Simulation summary

DD-PBE0 on HSE06 geometries predicts that Cu replacing B in BN (#216) (charge +1, spin 3/2, about Td symmetry, nucleus: B with 4 N at 1.55 to 1.57 Å, 4.44 Å from the atom with the most spin, mean of 12 alike) has a ¹¹B isotropic HFCC of -0.68 MHz, a dipolar hyperfine coupling T of ¹¹B (A∥ = a_iso + 2T) of 0.28 MHz, a C_Q(¹¹B) of -0.14 MHz and a spin-up minus spin-down electron count in the atom's Voronoi cell of -0.002 electrons.